Calculated properties

With PBEsol+DMFT, we obtain for a P atom occupying a Se lattice site in Au1 Cr2 Se4 [Fd-3m, No. 227] (6.25% P substitution) a largest lasting moment of a d shell in the paramagnet of 3.115 μB and a largest instantaneous moment of a d shell of 3.361 μB.